Simulation summary

baddeleyite (zirconia), Sc-H pair (Sc(Zr)–H(i))
functional: PBE0
pairing energy (positive means attraction) for Sc(Zr)⁰ + H(i)⁺ → (Sc(Zr)–H(i))⁺: 0.25 eV
pairing energy (positive means attraction) for Sc(Zr)⁻ + H(i)⁺ → (Sc(Zr)–H(i))⁰: 0.44 eV
pairing energy (positive means attraction) for Sc(Zr)⁻ + H(i)⁻ → (Sc(Zr)–H(i))²⁻: -0.09 eV